First-principles data

Compound & System & Method & Remark & Result \\
\hline
clean TiN(100) surface & reaction Si2Cl6 → Si(SiCl3)Cl2* + Cl* at a full inhibitor layer of aniline (bound by aniline → C6H6N* + ½ H2; 4.5 per nm²), 1.78 nm² supercell & optB88-vdW//r2SCAN+rVV10 & not checked against measurements; the top may be a constrained point on the way into the layer & transition-state energy relative to the separated reactants 1.43 eV; transition-state energy difference between the inhibited and uninhibited surfaces (inhibited − uninhibited, each at its best site) 4.29 eV \\
a-SiO$_2$ (4.1 OH/nm²) & reaction O-[C10H23Si]* + MoO2Cl2 → O-MoOCl2(O[C10H23Si])* at a full inhibitor layer of (dimethylamino)dimethyl(octyl)silane (bound by SiMe2(nOct)(NMe2) + H* → SiC10H23* + C2H7N; 2.8 per nm²), less one molecule per cell,, 1.45 nm² supercell & optB88-vdW//r2SCAN+rVV10 & not checked against measurements; one patch of a glass that a learned potential made; the reference layer relaxed to a lower form; the slab has a lower form & transition-state energy relative to the separated reactants 0.98 eV; activation energy from the adsorbed state 1.71 eV; reaction energy before product desorption, relative to the separated reactants -0.41 eV \\
pristine Cu(111) & reaction Ru(tmm)(CO)3 → Ru(tmm)(CO)2* + CO* (Ru(tmm)(CO)3 = tricarbonyl(trimethylenemethane)ruthenium) at a full inhibitor layer of 1-hexene (bound by BuCHCH2 → C6H11* + ½ H2; 2.7 per nm²), less one molecule per cell,, 1.48 nm² supercell & r2SCAN+rVV10 & not checked against measurements; an unconfirmed saddle; the inhibitors move aside, over an unknown barrier & transition-state energy relative to the separated reactants -0.55 eV; activation energy from the adsorbed state 0.53 eV; transition-state energy difference between the inhibited and uninhibited surfaces (inhibited − uninhibited, each at its best site) 0.07 eV \\
wurtzite CoO(0001) with 5.7 bridging OH per nm² (a model of native cobalt oxide) & reaction [C4H9O3P]* + MoCl5 → Cl* + [C4H9O3P]MoCl4* at a full inhibitor layer of butylphosphonic acid (bound by BuPO3H2 → PC4H10O3* + H*; 2.8 per nm²), less one molecule per cell,, 1.40 nm² supercell & HSE06-D3(BJ)//r2SCAN+rVV10 & not checked against measurements; a lower path may exist; from a constrained structure, not a true saddle; its electronic state is in doubt; the reference layer relaxed to a lower form; the top may be a constrained point on the way into the layer & transition-state energy relative to the separated reactants -0.20 eV \\
a-HfO$_2$ (6.7 OH/nm²) & reaction O-H* + HfCl4 → O-HfCl3* + HCl at a full inhibitor layer of butyl(dimethylamino)dimethylsilane (bound by SiMe2(nBu)(NMe2) + H* → SiC6H15* + C2H7N; 2.5 per nm²), less one molecule per cell,, 1.19 nm² supercell & ωB97M-V//r2SCAN+rVV10 & not checked against measurements; one patch of a glass that a learned potential made & transition-state energy relative to the separated reactants -0.61 eV; activation energy from the adsorbed state 1.18 eV; transition-state energy difference between the inhibited and uninhibited surfaces (inhibited − uninhibited, each at its best site) 0.99 eV; reaction energy before product desorption, relative to the separated reactants -0.78 eV; reaction energy to the fully separated products, referenced to the separated reactants -0.57 eV \\
pristine Ru(0001) & reaction Si(OH)(OtBu)3 → C12H27O4Si* + H* (by O-H scission; Si(OH)(OtBu)3 = tris(tert-butoxy)(hydroxy)silane) at a full inhibitor layer of (dimethylamino)trimethylsilane (bound by SiMe3(NMe2) → SiC5H14N* + ½ H2; 1.9 per nm²), less one molecule per cell,, 1.57 nm² supercell & optB88-vdW//r2SCAN+rVV10 & not checked against measurements; an unconfirmed saddle & transition-state energy relative to the separated reactants -0.91 eV; activation energy from the adsorbed state 0.52 eV; transition-state energy difference between the inhibited and uninhibited surfaces (inhibited − uninhibited, each at its best site) 0.18 eV \\
Si0.5Ge0.5(100), with OH on each dimer's Si and H on its Ge, on alternate sides of the row & reaction Ge-H* + MoO2Cl2 → Ge-MoO2Cl* + HCl, 1.22 nm² cell & optB88-vdW//r2SCAN+rVV10 & r2SCAN+rVV10 missed its lab check on barriers; a lower path may exist; one random arrangement of the alloy & transition-state energy relative to the separated reactants 0.20 eV \\
hydroxylated rutile-type SnO$_2$(110) with 4.7 μ1-OH and 4.7 μ2-OH per nm² & reaction O-H* + MoF6 → O-MoF5* + HF, 1.29 nm² supercell & r2SCAN+rVV10 & this method missed its lab check on barriers; a lower path may exist; a proton moves first, over the path's highest saddle; other bonds change too; sensitive to the slab's thickness & transition-state energy (relative to the separated reactants, after a proton's move) -0.91 eV \\
bare W(110) & reaction C3H7O* + H2 → iPrOH + H* at a full inhibitor layer of isopropanol (bound by iPrOH → C3H7O* + ½ H2; 4.0 per nm²), 1.48 nm² cell & rev-vdW-DF2//r2SCAN+rVV10 & r2SCAN+rVV10 missed its lab check on layers' densities and losses; a barrierless path may exist; a higher saddle may lie on the way & transition-state energy relative to the separated reactants 0.40 eV; maximum barrier from a local minimum on the reaction path 1.63 eV \\
OH-terminated a-WO$_3$ (4.1 OH/nm²) as a model for tungsten native oxide & reaction O-H* + MoCl5 → O-MoCl4* + HCl at a full inhibitor layer of ethanol (bound by EtOH + OH* → C2H5O* + H2O; 3.4 per nm²), 1.46 nm² supercell & rev-vdW-DF2//r2SCAN+rVV10 & not checked against measurements; a surface atom is drawn up, over an unknown barrier; from a constrained structure, not a true saddle; one patch of a glass that a learned potential made; the products lie above the transition state & transition-state energy relative to the separated reactants -0.49 eV; transition-state energy difference between the inhibited and uninhibited surfaces (inhibited − uninhibited, each at its best site) -0.39 eV \\
bare Mo(110) & reaction Mo(CO)6 → Mo(CO)5* + CO* at a full inhibitor layer of butyltrihydroxysilane (bound by Si(nBu)(OH)3 → SiC4H11O3* + ½ H2; 5.2 per nm²), 1.54 nm² cell & optB88-vdW//r2SCAN+rVV10 & not checked against measurements; an inhibitor lifts off the surface, over an unknown barrier; from a constrained structure, not a true saddle; includes a rearrangement of the surface; other bonds change too; the inhibitors move aside, over an unknown barrier; the reference layer relaxed to a lower form & transition-state energy relative to the separated reactants 6.61 eV; activation energy from the adsorbed state 7.15 eV; transition-state energy difference between the inhibited and uninhibited surfaces (inhibited − uninhibited, each at its best site) 10.93 eV \\